Formula; Symmetry; System; Functional; Surface energy [J m⁻²]
BaLa2PdO5 (101); P4/mbm; -; r2SCAN; 1.14
LiNi2Sn (111); Fm-3m; spin-unpolarized; r²SCAN+rVV10; 1.44
MgPdPt (100); Cmmm; -; r2SCAN; 1.65
NiCu2Zn (111); P4/mmm; spin-unpolarized; PBE; 1.40